{"compound": "suspended 5-cation-layer-thick membrane cut parallel to the (110) plane of polar orthorhombic HfO2 (Pmn2_1)", "system": "indexed on a 3.4 × 5.1 × 3.8 Å cell, at +1.5% biaxial strain, bare", "method": "one-shot HSE06 on r2SCAN+rVV10 orbitals and geometries", "remark": "this method missed its lab check; the k-mesh can miss a band edge", "ionization energy (IE) from the bulk VBM to the mean vacuum level of the two faces [eV]": 8.12}
{"compound": "Si(111) with one H bonded to every outermost Si atom", "system": "etch step (*Si)SiH3 → *SiH + SiH2(g) (SiH2 leaving), 1.15 nm² cell", "method": "HSE06-D3(BJ)//r2SCAN+rVV10", "remark": "r2SCAN+rVV10 missed its lab check on barriers; a structure isn't fully relaxed; no saddle was found", "activation energy barrier [eV]": 3.06}
{"compound": "the reaction CH3CC* → CH3C* + C* on Ru(0001)", "method": "harmonic transition-state theory on optB88-vdW//rev-vdW-DF2", "remark": "the same calculation in rev-vdW-DF2 missed its lab check on barriers", "decadic logarithm of the forward rate coefficient in s⁻¹ at 200 °C": 3.2, "decadic logarithm of the forward rate coefficient in s⁻¹ at 300 °C": 4.9, "decadic logarithm of the forward rate coefficient in s⁻¹ at 400 °C": 6.1, "log₁₀(k_−1/s⁻¹), reverse step, per site with θ = 1 for each reacting adsorbate, T = 300 °C": 1.3}
{"compound": "gaseous BF3(SMe2)", "system": "name: (dimethyl sulfide)trifluoroboron", "method": "ωB97M-V//ωB97X-D3(BJ)", "weight of S-centered 3p orbitals in the vertical-ionization hole orbital [%]": 69, "weight of F-centered 2p orbitals in the vertical-ionization hole orbital [%]": 14, "weight of H-centered 1s orbitals in the vertical-ionization hole orbital [%]": 10, "root-mean-square (RMS) radius of the orbital from which the electron is removed in vertical ionization [Å]": 1.7}
{"compound": "pristine α-Al2O3(0001)", "system": "C atom (in C2H5Zn; bonded to 3 H and C) of reacted ZnEt2 (split into C2H5Zn (on O) and C2H5 (on Al)), coverage 0.73 per nm²", "method": "HSE06 ΔSCF on r2SCAN+rVV10 geometries", "remark": "its lab check passed, but had no case like this; other products may be lower", "BE(C 1s) relative to E_vac of the surface prior to adsorption (single-line experimental calibration) [eV]": 290.58}
{"compound": "chlorine at a Σ7 (321)[-111] symmetrical tilt grain boundary in face-centered cubic rhodium", "system": "1.23 solute atoms per nm²", "method": "DFT-PBEsol", "remark": "the same calculation in r2SCAN missed its lab check", "energy change on moving the solute from its most stable bulk Rh site to the most stable segregation site (negative if bound) [eV]": -1.63}
{"compound": "clean amorphous InGaZnO4 surface", "system": "N atom (bonded to 2 C and Ti, and to Zn of the surface) of intact adsorbed Ti(NMe2)4, coverage 0.86 per nm²", "method": "r2SCAN ΔSCF on r2SCAN+rVV10 geometries", "remark": "its lab check passed, but had no case like this; one small patch, and a learned potential made the glass; at best metastable, as a reacted form is lower", "BE(N 1s) relative to E_vac of the surface prior to adsorption (single-line experimental calibration) [eV]": 404.26}
{"compound": "hydrogenated amorphous silicon carbide (SiC:H) with 42% H (modelled as Si40C44H60)", "system": "reaction Si-C + NH3 → Si-NH2 + H-C of one molecule with one Si-C bond, at one 1.91 Å bond picked as typical, with the attacked Si bonded to 4 C, and the leaving C to 1 H and 3 Si at angles of 107°, 111° and 115° to the bond", "method": "transition-state theory on r2SCAN+rVV10", "remark": "not checked against measurements; the glass is a bond-switching model; may be several orders of magnitude too high; no tunnelling or back reaction", "lg k at 25 °C (rate constant k in s⁻¹, reactant molecule already beside the bond)": -17.8, "log10 per-bond rate (s⁻¹, equilibrated with 1 bar of gas, 25 °C)": -60.0}